DFT results

- dissociative electron attachment to gas-phase SiHFBr$_2$ yielding Br⁻ and SiHFBr: ωB97M-V//ωB97X-D3(BJ) (remark: not checked against measurements) thermochemical threshold at 0 K 0.81 eV
- diamond cubic Si (space group Fd-3m), F on Si's site, charge +1, F relaxed off the site: r2SCAN + T-matrix (remark: not checked against measurements; rough, as an atom is too loosely held to be harmonic) ν$_{res}$ for phonon scattering 1.5 THz
- NMe3 adsorbed on α-quartz SiO2(0001) with 9.7 geminal silanols per nm², coverage 0.70 per nm², intact: r2SCAN+rVV10 (remark: this method missed its lab check) adsorption energy E$_{ads}$ (negative = exothermic) -0.77 eV
- the reaction RuO(CH2CHCHCH2)* → Ru(CH2CHCHCH2)* + O* on Ru(10-15): rev-vdW-DF2 (remark: this method missed its lab check; a bond is so stretched that an adsorbate may be little more than its pieces) activation energy from the adsorbed reactant 0.27 eV